Relaxed structures from a DFT study of interstitial H in amorphous In-Nb oxide (In:Nb = 5:1)

They can include metastable forms and reference structures, such as a clean host or a free molecule. Learned potentials proposed many of the starting structures, and made any amorphous part.

A periodic cell (HIn50Nb10O100, charge +1), relaxed in r2SCAN:
161
Lattice="12.7522 0 0 0 12.7522 0 0 0 12.7522" pbc="T T T"
In 10.424 11.373 -0.001
In 4.523 0.858 0.066
O 12.469 12.053 0.113
In 1.968 10.206 0.326
O 0.903 1.937 0.439
In 11.84 3.054 0.361
O 3.617 8.713 0.357
In 7.662 2.134 0.566
O 3.704 2.688 0.634
O 4.423 5.665 0.715
O 7.27 0.092 1.043
In 2.671 6.856 1.03
Nb 12.253 8.26 0.968
O 11.03 9.662 1.259
O 6.355 9.978 1.411
O 2.405 11.9 1.383
O 8.694 4.529 1.472
O 6.988 7.214 1.517
In 6.504 5.111 1.562
In 0.538 0.336 1.746
O 11.167 1.528 1.816
O 1.124 8.995 1.823
O 4.649 0.22 2.048
O 6.438 2.867 2.007
O 11.515 4.344 2.045
O 9.581 12.01 1.956
O 2.037 5.118 2.061
In 4.805 8.832 2.125
Nb 7.632 11.269 2.056
In 3.794 4.011 2.184
O 12.093 7.131 2.395
Nb 9.865 4.724 2.956
O 9.629 6.589 3.017
O 3.213 7.712 3.041
O 8.652 9.745 2.953
O 12.024 12.124 3.124
In 0.356 5.305 3.183
In 10.641 10.468 3.196
Nb 3.303 12 3.174
O 5.32 5.118 3.288
In 7.925 7.845 3.307
O 1.767 0.76 3.437
Nb 10.437 0.844 3.399
In 5.829 1.311 3.387
O 4.332 10.412 3.455
O 6.963 11.834 3.74
O 8.531 1.251 3.808
O 4.051 2.725 3.8
O 10.179 2.904 3.909
O 5.937 8.204 3.899
O 1.83 10.908 3.923
In 1.348 8.805 4.028
In 4.458 6.671 4.443
O 11.803 9.267 4.42
O 8.412 4.516 4.479
O 11.269 5.212 4.522
O 4.266 0.175 4.564
In 11.06 7.299 4.64
O 9.985 11.941 4.598
O 0.964 3.744 4.747
O 0.718 6.822 4.663
O 11.717 1.227 4.912
In 2.364 2.171 4.912
In 0.486 12.269 4.856
O 6.578 2.312 5.089
Nb 8.554 2.687 5.189
O 8.724 7.548 5.25
In 5.309 9.724 5.232
O 3.327 5.16 5.31
In 5.01 3.779 5.409
In 11.836 3.367 5.559
In 8.186 11.744 5.595
O 5.852 5.588 6.016
O 1.969 0.398 6.102
O 4.223 8.045 6.107
O 1.234 9.386 6.08
In 1.539 5.516 6.164
In 7.928 5.787 6.233
O 7.089 10.074 6.369
O 8.699 0.817 6.507
O 10.099 2.848 6.537
O 3.738 2.489 6.62
In 4.083 0.212 6.66
O 10.976 7.958 6.696
In 11.997 9.78 6.723
O 4.285 10.779 6.73
O 12.293 11.849 6.72
O 7.726 3.549 6.914
In 10.824 0.69 7.014
In 8.78 8.647 7.069
O 9.667 10.604 7.114
O 6.137 12.692 7.077
O 12.574 4.589 7.228
In 2.843 9.338 7.351
O 9.653 5.747 7.466
O 12.627 1.678 7.632
In 5.03 6.659 7.66
O 1.082 6.921 7.675
O 7.119 7.327 7.656
In 7.125 1.582 7.782
In 11.658 6.428 7.924
In 1.163 12.744 8.01
In 6.146 10.876 8.147
O 3.067 5.091 8.25
In 9.249 3.952 8.386
O 3.234 0.476 8.611
O 1.783 10.671 8.644
O 3.584 7.879 8.718
O 5.606 2.525 8.78
In 3.553 2.864 8.804
O 11.904 9.614 8.873
In 0.001 3.302 8.952
O 10.424 0.219 9.12
O 8.841 8.705 9.205
In 9.555 10.957 9.21
Nb 2.183 6.437 9.253
O 8.329 2.137 9.449
O 10.778 3.178 9.501
O 5.688 5.774 9.458
O 4.757 10.26 9.479
O 7.572 11.6 9.512
In 7.444 6.949 9.742
H 11.928 12.411 9.677
O 1.668 2.555 9.869
O 0.751 5.316 9.922
O 1.2 8.128 9.897
O 0.128 12.168 9.862
O 8.181 4.865 9.976
O 11.363 6.635 9.953
Nb 0.597 9.83 10.062
In 3.669 11.927 10.227
In 6.498 3.327 10.448
Nb 9.906 1.594 10.559
In 10.269 8.277 10.704
O 4.115 3.739 10.75
In 4.06 8.759 10.823
O 10.508 10.324 10.944
O 3.12 6.731 10.989
O 2.544 10.338 11.083
O 5.943 7.883 11.259
O 11.641 1.739 11.36
In 4.891 5.66 11.414
In 0.687 0.593 11.518
O 2.787 0.664 11.498
O 9.253 0.124 11.594
Nb 12.453 5.875 11.551
O 8.603 7.183 11.59
In 7.191 12.114 11.556
O 6.376 1.604 11.731
O 5.143 11.899 11.757
In 2.379 3.112 11.871
O 9.151 2.779 12.042
In 8.909 5.025 11.974
O 0.229 9.544 11.952
O 10.977 4.77 12.07
O 0.676 4.348 12.225
O 6.743 4.644 12.219
O 11.226 7.348 12.361
O 0.849 6.947 12.72
In 7.348 8.585 12.68
O 8.269 10.503 12.678

A periodic cell (HIn50Nb10O100, charge +1), relaxed in HSE06:
161
Lattice="12.7522 0 0 0 12.7522 0 0 0 12.7522" pbc="T T T"
In 4.487 0.859 0.04
O 12.452 12.116 0.066
In 1.997 10.198 0.299
O 0.874 1.949 0.429
In 11.814 3.068 0.374
O 3.639 8.721 0.373
In 7.678 2.062 0.605
O 3.652 2.686 0.677
O 4.37 5.678 0.653
Nb 12.286 8.267 0.938
In 2.662 6.913 1.057
O 7.272 0.065 1.159
O 11.131 9.704 1.231
O 6.383 9.962 1.423
O 2.387 11.863 1.409
O 8.691 4.545 1.474
In 6.482 5.138 1.512
O 7.053 7.188 1.49
In 0.536 0.335 1.71
O 11.129 1.527 1.826
O 1.165 8.962 1.799
O 4.598 0.278 2.04
O 6.442 2.924 1.964
O 9.601 11.995 1.975
O 11.483 4.326 2.06
O 2.019 5.196 2.098
In 4.789 8.896 2.137
Nb 7.672 11.211 2.096
In 3.759 4.094 2.15
O 12.071 7.147 2.344
O 8.769 9.66 2.819
Nb 9.828 4.7 2.961
In 0.302 5.325 3.148
O 9.63 6.55 3.059
O 3.228 7.758 3.077
O 12.043 12.143 3.104
O 5.275 5.199 3.222
In 10.7 10.449 3.173
Nb 3.268 12.025 3.177
In 5.636 1.519 3.336
In 7.951 7.841 3.28
O 1.752 0.779 3.421
Nb 10.443 0.815 3.396
O 4.325 10.48 3.438
O 3.982 2.877 3.833
O 5.976 8.259 3.849
O 7.031 11.497 3.838
O 8.548 1.14 3.904
O 10.111 2.866 3.873
In 1.354 8.81 4.031
O 1.83 10.931 3.952
In 4.504 6.733 4.448
O 11.832 9.242 4.416
O 4.231 0.26 4.535
O 8.434 4.479 4.5
O 11.268 5.191 4.511
O 0.69 6.816 4.631
O 10.064 11.894 4.594
In 11.061 7.29 4.653
O 0.972 3.758 4.767
In 0.467 12.297 4.847
O 11.712 1.241 4.894
In 2.346 2.167 4.917
O 6.551 2.375 5.021
Nb 8.533 2.629 5.183
O 8.746 7.576 5.244
In 5.44 9.845 5.162
In 11.812 3.371 5.543
In 4.975 3.824 5.501
O 3.401 5.323 5.523
In 8.301 11.696 5.614
O 5.926 5.603 5.987
O 1.952 0.415 6.098
In 1.489 5.504 6.117
O 4.388 8.156 6.074
O 1.281 9.323 6.092
In 7.989 5.785 6.198
O 7.128 10.105 6.44
O 10.089 2.797 6.505
In 4.066 0.239 6.649
O 8.683 0.773 6.55
O 3.732 2.492 6.632
O 4.317 10.84 6.645
O 11.006 7.942 6.708
In 12.057 9.752 6.743
O 12.299 11.835 6.702
O 7.73 3.477 6.914
In 10.825 0.694 7.04
In 8.809 8.647 7.08
O 9.7 10.59 7.136
O 12.55 4.546 7.23
O 6.066 12.749 7.184
In 2.936 9.391 7.307
O 9.685 5.676 7.425
In 5.122 6.76 7.585
O 12.621 1.644 7.671
O 1.05 6.841 7.672
O 7.204 7.295 7.654
In 7.105 1.596 7.82
In 11.648 6.39 7.936
In 1.154 12.719 8.001
In 6.148 10.911 8.158
In 9.233 3.926 8.384
O 2.915 4.905 8.388
O 3.208 0.492 8.622
O 3.528 7.795 8.579
O 1.819 10.673 8.624
O 5.601 2.564 8.845
In 3.53 2.8 8.881
O 11.944 9.651 8.886
In 12.744 3.291 8.96
O 10.393 0.217 9.149
Nb 2.185 6.392 9.196
O 8.858 8.697 9.199
In 9.539 10.944 9.22
O 5.64 5.874 9.418
O 4.695 10.218 9.378
O 8.304 2.126 9.479
O 10.756 3.132 9.48
O 7.563 11.553 9.555
H 11.952 12.371 9.688
In 7.434 6.95 9.755
O 1.19 8.11 9.868
O 0.15 12.168 9.861
O 1.573 2.489 9.988
O 8.165 4.859 9.96
O 0.72 5.323 9.965
O 11.342 6.631 9.95
Nb 0.656 9.801 10.04
In 3.658 11.893 10.209
In 6.569 3.262 10.507
Nb 9.893 1.573 10.566
In 10.266 8.272 10.695
O 4.045 3.701 10.797
In 4.088 8.728 10.79
O 3.146 6.763 10.909
O 10.448 10.312 10.958
O 2.593 10.274 11.064
O 5.988 7.963 11.228
O 11.576 1.753 11.399
In 4.84 5.605 11.352
O 2.778 0.569 11.521
In 0.682 0.66 11.467
O 9.222 0.139 11.624
Nb 12.445 5.888 11.551
O 8.609 7.173 11.579
In 7.192 12.067 11.595
O 5.15 11.903 11.717
O 6.361 1.579 11.798
In 2.325 3.171 11.935
O 0.268 9.576 11.922
O 9.08 2.782 12.031
In 8.901 5.02 11.96
O 10.966 4.785 12.06
O 6.71 4.68 12.173
O 0.641 4.381 12.291
O 11.253 7.374 12.339
O 0.863 6.961 12.693
In 7.367 8.579 12.684
O 8.271 10.504 12.709
In 10.44 11.384 12.746

A periodic cell (HIn50Nb10O100, charge +1), relaxed in r2SCAN:
161
Lattice="12.7522 0 0 0 12.7522 0 0 0 12.7522" pbc="T T T"
In 4.523 0.885 0.065
O 12.414 12.092 0.13
O 0.875 1.933 0.444
In 11.803 3.045 0.367
O 3.669 8.711 0.357
In 2.071 10.18 0.407
In 7.655 2.108 0.534
O 3.701 2.712 0.653
O 4.417 5.645 0.717
O 7.297 0.041 0.944
In 2.681 6.848 1.021
Nb 12.275 8.24 0.992
O 11.032 9.644 1.219
O 6.408 9.994 1.332
O 2.404 11.926 1.39
O 8.677 4.567 1.475
O 6.895 7.25 1.525
In 6.482 5.096 1.554
In 0.532 0.334 1.757
O 11.158 1.532 1.845
O 1.138 8.978 1.859
O 9.578 11.985 1.92
O 4.666 0.222 2.043
O 6.46 2.845 1.994
Nb 7.652 11.278 2.048
O 11.501 4.351 2.055
O 2.013 5.12 2.051
In 4.905 8.772 2.107
In 3.757 4.016 2.222
O 12.098 7.12 2.424
O 8.643 9.723 2.914
Nb 9.858 4.723 2.955
O 9.615 6.602 3.023
O 3.249 7.705 3.01
In 10.628 10.474 3.141
In 0.379 5.292 3.243
Nb 3.337 11.982 3.173
O 12.028 12.117 3.15
O 5.321 5.099 3.29
In 7.911 7.833 3.312
Nb 10.439 0.845 3.423
In 5.793 1.347 3.388
O 4.381 10.394 3.411
O 1.768 0.741 3.457
O 6.965 11.851 3.694
O 8.533 1.236 3.834
O 4.027 2.704 3.82
O 10.151 2.917 3.907
O 5.934 8.178 3.94
O 1.875 10.89 3.913
In 1.378 8.784 4.04
In 4.427 6.644 4.446
O 11.756 9.262 4.38
O 8.39 4.529 4.489
O 11.256 5.219 4.529
O 4.268 0.152 4.576
In 11.028 7.295 4.617
O 9.963 11.908 4.592
O 0.926 3.715 4.73
O 0.74 6.825 4.708
O 11.694 1.231 4.921
In 2.322 2.169 4.937
In 0.519 12.244 4.865
O 6.555 2.331 5.08
Nb 8.526 2.702 5.189
O 3.248 5.112 5.207
In 5.265 9.684 5.249
O 8.645 7.537 5.265
In 4.958 3.768 5.443
In 11.827 3.389 5.57
In 8.146 11.779 5.564
O 1.158 9.454 6.047
O 1.95 0.381 6.147
O 5.772 5.587 6.05
O 4.113 8.028 6.094
In 7.844 5.794 6.241
In 1.592 5.618 6.289
O 7.086 10.093 6.352
O 8.682 0.826 6.501
O 10.085 2.87 6.537
In 11.846 9.835 6.556
In 4.052 0.19 6.666
O 3.685 2.498 6.656
O 10.904 7.951 6.655
O 4.274 10.758 6.745
O 12.26 11.867 6.715
O 7.694 3.538 6.918
In 10.821 0.722 7.001
In 8.732 8.643 7.082
O 9.712 10.565 7.141
O 6.119 12.69 7.052
O 12.591 4.61 7.232
In 2.763 9.358 7.344
O 9.568 5.755 7.476
O 12.627 1.671 7.655
In 4.907 6.627 7.708
O 0.894 7.08 7.746
O 7.05 7.351 7.689
In 7.128 1.549 7.809
In 11.555 6.39 7.885
O 2.987 5.439 8.1
In 6.126 10.876 8.135
In 1.103 12.692 8.07
In 9.211 3.943 8.385
H 0.012 8.563 8.425
O 3.232 0.477 8.627
O 12.162 9.302 8.685
O 1.818 10.669 8.666
O 5.589 2.495 8.777
O 3.592 7.986 8.767
In 3.528 2.704 8.862
O 10.303 0.286 9.042
In 12.744 3.315 8.95
O 8.836 8.764 9.232
In 9.554 11.009 9.226
Nb 2.076 6.649 9.355
O 8.289 2.172 9.477
O 10.763 3.191 9.483
O 5.662 5.714 9.471
O 7.575 11.635 9.472
O 4.811 10.327 9.555
In 7.394 6.932 9.749
O 1.622 2.534 9.888
O 0.771 5.34 9.941
O 11.332 6.594 9.941
O 8.167 4.874 9.975
O 1.243 8.258 10
O 0.293 12.022 9.977
Nb 0.529 10.071 10.241
In 3.636 11.942 10.254
In 6.493 3.336 10.421
Nb 9.928 1.563 10.503
O 4.046 3.723 10.72
In 10.249 8.238 10.689
O 10.899 10.278 10.726
In 4.073 8.79 10.816
O 3.123 6.748 11.039
O 2.507 10.366 11.123
O 5.948 7.878 11.235
O 11.631 1.762 11.346
In 4.852 5.622 11.411
O 9.295 0.049 11.515
In 0.652 0.598 11.504
O 2.787 0.714 11.512
In 7.175 12.089 11.527
Nb 12.436 5.864 11.554
O 8.602 7.153 11.583
O 6.352 1.613 11.708
O 5.126 11.906 11.785
In 2.348 3.098 11.896
In 8.893 4.986 11.969
O 9.168 2.745 12.054
O 10.957 4.779 12.085
O 0.297 9.575 12.069
O 0.646 4.341 12.231
O 6.725 4.629 12.215
O 11.243 7.38 12.345
O 8.382 10.418 12.472
In 7.364 8.567 12.647
O 0.841 6.936 12.738
In 10.455 11.324 12.663

A periodic cell (HIn50Nb10O100, charge +1), relaxed in HSE06:
161
Lattice="12.7522 0 0 0 12.7522 0 0 0 12.7522" pbc="T T T"
In 4.516 0.917 0.064
O 12.404 12.093 0.124
O 0.83 1.923 0.431
In 11.762 3.042 0.36
O 3.672 8.732 0.379
In 2.073 10.182 0.385
In 7.67 2.054 0.547
O 3.657 2.726 0.671
O 4.387 5.674 0.69
O 7.303 0.009 0.971
In 2.678 6.897 1.05
Nb 12.297 8.229 0.967
O 11.092 9.645 1.206
O 6.429 9.972 1.35
O 2.396 11.898 1.416
O 8.697 4.604 1.494
In 6.49 5.116 1.531
O 6.994 7.213 1.521
In 0.534 0.329 1.741
O 11.121 1.53 1.848
O 1.158 8.954 1.834
O 9.593 11.971 1.928
O 6.485 2.868 1.972
O 4.635 0.267 2.052
O 11.483 4.335 2.062
O 2.014 5.174 2.073
In 4.867 8.863 2.13
Nb 7.689 11.24 2.058
In 3.746 4.074 2.197
O 12.1 7.112 2.377
O 8.711 9.677 2.853
Nb 9.853 4.716 2.974
O 3.248 7.751 3.044
O 9.645 6.585 3.116
In 10.667 10.465 3.122
O 12.038 12.137 3.136
O 5.305 5.145 3.245
In 0.366 5.258 3.228
Nb 3.316 12.011 3.187
In 7.93 7.832 3.312
O 1.761 0.756 3.449
Nb 10.445 0.833 3.419
In 5.691 1.47 3.364
O 4.376 10.457 3.441
O 7.035 11.707 3.715
O 3.99 2.788 3.826
O 8.556 1.182 3.895
O 10.113 2.9 3.882
O 5.936 8.221 3.892
O 1.875 10.918 3.936
In 1.398 8.795 4.028
In 4.455 6.673 4.445
O 11.795 9.262 4.362
O 8.406 4.5 4.512
O 11.28 5.181 4.523
O 4.236 0.216 4.571
In 11.137 7.273 4.593
O 10.017 11.884 4.583
O 0.93 3.709 4.749
O 0.71 6.818 4.678
O 11.687 1.237 4.904
In 2.319 2.169 4.939
In 0.502 12.271 4.857
O 6.542 2.37 5.047
Nb 8.521 2.674 5.182
O 3.255 5.176 5.232
In 5.314 9.706 5.247
O 8.541 7.549 5.293
In 4.922 3.791 5.485
In 11.817 3.375 5.567
In 8.223 11.741 5.553
O 1.189 9.39 6.044
O 1.931 0.398 6.147
O 5.785 5.577 6.062
O 4.193 8.052 6.09
In 7.852 5.785 6.241
In 1.57 5.622 6.275
O 7.089 10.137 6.39
O 8.653 0.782 6.528
O 10.078 2.82 6.51
In 11.876 9.803 6.544
O 10.912 7.92 6.611
In 4.022 0.19 6.668
O 3.671 2.511 6.672
O 4.282 10.779 6.71
O 12.256 11.844 6.687
O 7.709 3.497 6.922
In 10.801 0.698 7.007
In 8.725 8.63 7.081
O 9.725 10.535 7.133
O 12.585 4.58 7.239
O 6.037 12.747 7.167
In 2.8 9.387 7.325
O 9.582 5.704 7.454
O 12.597 1.622 7.668
In 4.929 6.651 7.708
O 0.864 7.035 7.744
O 7.065 7.322 7.723
In 7.102 1.584 7.815
In 11.542 6.372 7.879
O 2.993 5.488 8.089
In 1.086 12.671 8.062
In 6.128 10.916 8.154
In 9.206 3.924 8.39
H 12.748 8.561 8.446
O 3.205 0.479 8.636
O 1.815 10.674 8.639
O 3.592 8.007 8.73
O 12.165 9.316 8.673
O 5.59 2.555 8.82
In 3.526 2.666 8.9
In 12.72 3.276 8.932
O 10.279 0.262 9.057
O 8.876 8.734 9.209
In 9.555 10.964 9.215
Nb 2.085 6.656 9.322
O 8.283 2.15 9.487
O 10.748 3.151 9.468
O 5.638 5.756 9.498
O 4.785 10.363 9.532
O 7.587 11.556 9.526
In 7.376 6.933 9.778
O 1.588 2.531 9.886
O 11.353 6.58 9.934
O 1.262 8.285 9.94
O 8.162 4.859 9.976
O 0.811 5.374 9.981
O 0.311 12.004 9.978
Nb 0.568 10.059 10.217
In 3.631 11.96 10.268
Nb 9.908 1.528 10.501
In 6.548 3.328 10.455
O 3.962 3.722 10.733
In 10.261 8.213 10.675
O 10.865 10.258 10.734
In 4.099 8.797 10.777
O 3.144 6.801 10.985
O 2.528 10.361 11.108
O 5.987 7.967 11.217
O 11.59 1.743 11.347
In 4.791 5.579 11.395
O 9.277 0.057 11.539
In 0.62 0.591 11.494
O 2.763 0.712 11.53
Nb 12.447 5.856 11.553
O 8.613 7.147 11.57
In 7.18 12.033 11.563
O 6.333 1.645 11.748
O 5.131 11.953 11.775
In 2.301 3.086 11.908
In 8.893 4.983 11.971
O 0.325 9.577 12.033
O 9.142 2.745 12.057
O 10.954 4.785 12.07
O 0.614 4.33 12.242
O 6.712 4.668 12.202
O 11.272 7.379 12.326
O 8.389 10.407 12.514
O 0.857 6.926 12.717
In 7.381 8.547 12.669
In 10.458 11.306 12.656

A periodic cell (HIn50Nb10O100, charge -1), relaxed in r2SCAN:
161
Lattice="12.7522 0 0 0 12.7522 0 0 0 12.7522" pbc="T T T"
In 10.412 11.288 0.007
In 4.506 0.865 0.091
O 3.371 8.858 0.248
O 12.547 11.922 0.172
In 1.795 10.333 0.264
O 0.867 1.89 0.407
In 11.82 3.027 0.358
In 7.666 2.132 0.577
O 3.653 2.68 0.623
O 4.454 5.641 0.697
In 2.708 6.87 0.913
H 5.528 7.832 0.864
O 7.336 0.078 1.038
Nb 12.226 8.21 0.977
O 10.959 9.583 1.294
O 2.443 11.958 1.359
O 8.785 4.412 1.529
O 7.569 7.006 1.495
O 6.448 10.148 1.488
In 6.596 5.121 1.59
In 0.533 0.351 1.768
O 11.19 1.507 1.829
O 1.025 9.095 1.786
O 9.636 11.985 1.949
O 6.413 2.88 1.991
O 2.077 5.145 2.013
In 4.749 8.945 1.998
O 4.69 0.235 2.065
In 3.835 4.037 2.13
O 11.598 4.307 2.082
Nb 7.678 11.331 2.198
O 12.188 7.07 2.396
Nb 9.949 4.717 2.991
O 3.172 7.763 2.971
O 9.766 6.577 3.113
O 8.665 9.792 3.096
O 12.028 12.123 3.146
In 0.456 5.252 3.233
In 10.687 10.453 3.247
Nb 3.295 12.029 3.165
O 5.358 5.147 3.272
In 8.003 7.839 3.337
O 1.764 0.79 3.429
Nb 10.43 0.847 3.417
In 5.836 1.337 3.41
O 4.331 10.431 3.421
O 8.528 1.32 3.725
O 4.063 2.745 3.757
O 5.96 8.213 3.798
O 6.933 11.916 3.837
In 1.406 8.781 3.915
O 1.831 10.948 3.877
O 10.233 2.894 3.955
In 4.46 6.732 4.373
O 11.927 9.251 4.382
O 8.446 4.533 4.498
O 4.224 0.213 4.581
O 11.336 5.169 4.579
O 9.932 11.974 4.587
O 0.754 6.79 4.693
In 11.213 7.279 4.656
O 0.996 3.716 4.787
In 2.398 2.169 4.906
In 0.487 12.266 4.87
O 11.709 1.195 4.953
O 6.584 2.349 5.096
Nb 8.576 2.714 5.195
O 3.313 5.198 5.177
In 5.337 9.704 5.178
In 5.011 3.838 5.329
O 8.709 7.57 5.296
In 11.871 3.338 5.611
In 8.153 11.76 5.674
O 1.491 9.277 5.937
O 5.851 5.606 6.007
O 1.924 0.433 6.119
O 4.284 8.043 6.1
In 1.623 5.55 6.261
In 7.92 5.825 6.259
O 7.046 10.062 6.375
O 8.66 0.888 6.457
O 3.754 2.547 6.605
O 10.098 2.871 6.557
In 4.051 0.236 6.689
O 11.026 8.018 6.666
O 4.328 10.807 6.668
O 12.261 11.724 6.681
In 12.42 9.611 6.835
O 7.731 3.596 6.919
In 10.783 0.583 6.99
In 8.814 8.72 7.067
O 6.123 12.724 7.118
O 9.477 10.77 7.177
O 12.604 4.577 7.262
In 2.957 9.391 7.385
O 9.653 5.764 7.487
O 12.55 1.593 7.673
In 4.966 6.611 7.661
O 0.97 7.006 7.677
O 7.114 7.354 7.672
In 7.079 1.661 7.756
In 11.626 6.432 7.921
In 1.087 12.659 8.033
O 3.043 5.288 8.104
In 6.111 10.881 8.156
In 9.255 3.953 8.403
O 1.445 10.459 8.384
O 3.139 0.289 8.574
In 3.575 3.231 8.721
O 3.599 7.901 8.742
O 5.548 2.557 8.789
In 12.744 3.263 8.942
O 11.82 9.377 8.878
O 10.238 0.273 9.054
O 8.868 8.78 9.201
In 9.493 11 9.274
O 5.688 5.72 9.436
Nb 2.043 6.709 9.352
O 4.616 10.29 9.416
O 8.262 2.163 9.458
O 10.774 3.166 9.531
O 7.486 11.542 9.595
O 1.757 2.65 9.733
In 7.416 6.958 9.719
O 0.771 5.361 9.928
O 1.19 8.214 9.948
O 0.253 12.019 9.937
O 8.177 4.868 9.976
O 11.311 6.569 9.965
Nb 0.302 10.044 10.127
In 3.636 11.986 10.271
Nb 9.885 1.54 10.523
In 6.498 3.309 10.467
In 10.256 8.265 10.691
O 4.12 3.803 10.757
In 3.983 8.836 10.86
O 10.746 10.354 10.87
O 2.363 10.448 10.975
O 3.123 6.758 11.065
O 5.918 7.925 11.155
O 11.612 1.674 11.366
In 4.912 5.703 11.397
In 0.631 0.518 11.517
O 2.76 0.751 11.498
Nb 12.425 5.835 11.542
O 8.575 7.18 11.524
O 9.268 0.047 11.575
In 7.17 12.026 11.647
O 6.337 1.59 11.765
In 2.378 3.059 11.799
O 5.093 11.861 11.806
O 0.137 9.44 11.948
O 9.121 2.743 12.012
In 8.903 5.036 11.975
O 10.949 4.74 12.114
O 0.638 4.271 12.155
O 6.772 4.65 12.24
O 11.178 7.318 12.36
O 8.322 10.359 12.535
O 0.809 6.885 12.719
In 7.277 8.492 12.738

A periodic cell (HIn50Nb10O100, charge -1), relaxed in HSE06:
161
Lattice="12.7522 0 0 0 12.7522 0 0 0 12.7522" pbc="T T T"
In 7.277 8.464 0.009
In 4.516 0.914 0.072
O 12.513 11.926 0.187
In 11.798 3.027 0.349
O 3.385 8.849 0.269
In 1.802 10.302 0.264
O 0.829 1.882 0.41
In 7.667 2.093 0.552
O 3.619 2.701 0.624
O 4.409 5.661 0.685
H 5.528 7.825 0.896
O 7.333 0.058 1.017
In 2.699 6.906 0.966
Nb 12.24 8.2 0.959
O 10.994 9.575 1.272
O 2.407 11.911 1.398
O 7.565 7.009 1.527
O 6.431 10.167 1.513
O 8.797 4.447 1.552
In 6.606 5.119 1.588
In 0.533 0.342 1.768
O 11.173 1.512 1.849
O 1.029 9.063 1.787
O 9.64 11.97 1.934
O 6.449 2.872 1.976
O 2.071 5.181 2.047
In 4.757 8.959 2.017
O 4.645 0.265 2.054
In 3.815 4.068 2.114
O 11.574 4.304 2.081
Nb 7.684 11.322 2.182
O 12.156 7.07 2.361
Nb 9.939 4.71 3.007
O 3.175 7.797 3.004
O 8.678 9.781 3.071
In 0.431 5.243 3.218
O 5.346 5.164 3.242
O 9.758 6.56 3.181
In 10.691 10.457 3.205
Nb 3.291 12.03 3.168
O 12.041 12.129 3.152
O 1.766 0.784 3.431
Nb 10.462 0.845 3.429
In 5.778 1.383 3.387
In 7.999 7.849 3.355
O 4.336 10.461 3.429
O 4.046 2.782 3.748
O 8.58 1.28 3.786
O 5.957 8.234 3.81
O 6.979 11.896 3.817
In 1.404 8.798 3.94
O 1.851 10.95 3.924
O 10.226 2.895 3.951
In 4.47 6.739 4.368
O 11.887 9.251 4.382
O 8.467 4.498 4.521
O 4.209 0.232 4.575
O 11.36 5.155 4.568
In 11.244 7.26 4.641
O 9.979 11.952 4.576
O 0.745 6.794 4.66
O 1 3.716 4.795
O 11.723 1.21 4.94
In 2.401 2.169 4.9
In 0.497 12.285 4.874
O 6.591 2.369 5.048
Nb 8.58 2.681 5.195
O 3.325 5.223 5.19
In 5.337 9.713 5.189
In 4.998 3.839 5.337
O 8.62 7.556 5.32
In 11.863 3.345 5.597
In 8.22 11.723 5.64
O 5.857 5.582 6.025
O 1.38 9.278 5.977
O 1.921 0.452 6.124
O 4.281 8.051 6.073
In 1.614 5.536 6.231
In 7.92 5.79 6.268
O 7.038 10.11 6.386
O 8.64 0.836 6.484
O 10.111 2.805 6.545
O 3.748 2.562 6.596
O 11.004 7.958 6.647
In 4.029 0.235 6.693
In 12.248 9.652 6.741
O 4.311 10.8 6.672
O 12.262 11.753 6.675
O 7.757 3.542 6.919
In 10.789 0.623 7.015
In 8.763 8.68 7.073
O 9.528 10.674 7.148
O 6.05 0.012 7.214
O 12.597 4.548 7.263
In 2.915 9.382 7.335
O 9.662 5.703 7.474
O 12.56 1.564 7.703
In 4.978 6.619 7.66
O 0.97 6.939 7.658
O 7.106 7.321 7.694
In 7.078 1.655 7.788
In 11.625 6.405 7.918
In 1.104 12.661 8.044
O 3.068 5.301 8.106
In 6.098 10.906 8.165
In 9.249 3.925 8.417
O 1.581 10.535 8.449
O 3.142 0.321 8.586
In 3.588 3.257 8.722
O 3.607 7.921 8.684
O 5.571 2.643 8.775
O 11.87 9.495 8.83
In 12.735 3.239 8.932
O 10.228 0.249 9.064
O 8.891 8.713 9.186
In 9.516 10.953 9.239
Nb 2.072 6.71 9.309
O 8.271 2.145 9.476
O 10.773 3.13 9.516
O 5.68 5.75 9.462
O 4.671 10.316 9.474
O 7.52 11.482 9.593
O 1.765 2.708 9.713
In 7.408 6.954 9.744
O 1.239 8.243 9.851
O 8.169 4.852 9.977
O 0.806 5.409 9.961
O 11.347 6.59 9.958
O 0.284 12.017 9.955
Nb 0.399 10.045 10.064
In 3.627 11.996 10.268
Nb 9.874 1.507 10.524
In 6.482 3.352 10.477
In 10.253 8.242 10.705
O 4.106 3.823 10.765
In 4.001 8.843 10.85
O 10.652 10.313 10.882
O 3.141 6.805 10.997
O 2.42 10.443 11.01
O 5.928 7.938 11.179
O 11.585 1.656 11.366
In 4.884 5.719 11.405
In 0.605 0.499 11.542
O 2.735 0.758 11.509
Nb 12.448 5.835 11.541
O 8.581 7.163 11.536
O 9.242 0.05 11.578
In 7.177 11.954 11.639
O 6.308 1.67 11.77
In 2.363 3.055 11.783
O 5.112 11.943 11.777
O 0.169 9.459 11.883
O 9.131 2.738 12.028
In 8.91 5.014 11.966
O 10.96 4.747 12.087
O 0.628 4.264 12.154
O 6.773 4.701 12.248
O 11.212 7.309 12.348
O 8.294 10.338 12.582
O 0.828 6.885 12.71
In 10.404 11.272 12.745
